Calculated properties

- KPdH2 (space group No. 123): DFT (r2SCAN) heat of formation -0.27 eV atom⁻¹
- Cu2Pt3S4 (space group No. 14): r2SCAN+rVV10 heat of formation -0.41 eV atom⁻¹
- MgNi3B2 (space group P6222): DFT (PBEsol) heat of formation -0.43 eV atom⁻¹
- TlAuS2 (space group P21/c): r2SCAN+rVV10 heat of formation -0.22 eV atom⁻¹
- TlMgPS4 (space group C2/m): r2SCAN+rVV10 heat of formation -0.77 eV atom⁻¹
- MgNi2Ga (space group No. 225): DFT (PBE) heat of formation -0.32 eV atom⁻¹
- CsScSe2 (space group No. 166): DFT (r2SCAN) heat of formation -1.84 eV atom⁻¹
- Cr2Be3Ga (space group No. 166): DFT (r2SCAN) heat of formation -0.12 eV atom⁻¹
- Li3Ni4O8 (space group No. 12): r2SCAN+U heat of formation -1.36 eV atom⁻¹
- cadmium thiogallate (CdGa2S4): r2SCANh heat of formation -0.88 eV atom⁻¹
- Na2ReCl6 (space group No. 225): r2SCAN+rVV10 heat of formation -1.41 eV atom⁻¹
- CoPdAs (space group No. 189): DFT (r2SCAN) heat of formation -0.19 eV atom⁻¹
- Na2CdH4 (space group No. 55): DFT (r2SCAN) heat of formation -0.08 eV atom⁻¹
- BaHgSe2 (space group Pmc21): DFT (PBE) heat of formation -1.18 eV atom⁻¹
- Li2PbI4 (space group No. 139): r2SCAN+rVV10 heat of formation -1.04 eV atom⁻¹
- Li5Cu9Al2Si4 (space group No. 115): DFT (PBEsol) heat of formation -0.25 eV atom⁻¹
- Li2CaZrF8 (space group No. 82): hybrid DFT (HSE06) heat of formation -3.72 eV atom⁻¹
- Mn4NiIr3 (space group No. 123): DFT (r2SCAN) heat of formation -0.41 eV atom⁻¹
- KCaP (space group P-6m2): HSEsol heat of formation -0.60 eV atom⁻¹
- TiV2TcO8 (space group No. 12): r2SCAN+U heat of formation -2.49 eV atom⁻¹
- KCoO2 (space group I-42d): r2SCAN+rVV10 heat of formation -1.49 eV atom⁻¹
- U3Ni3Sb4 (space group I-43d): r2SCAN+rVV10 heat of formation -0.63 eV atom⁻¹
- AgCu2NiS4 (space group No. 121): DFT (r2SCAN) heat of formation -0.24 eV atom⁻¹
- Li2Pt (space group No. 191): hybrid DFT (HSE06) heat of formation -0.57 eV atom⁻¹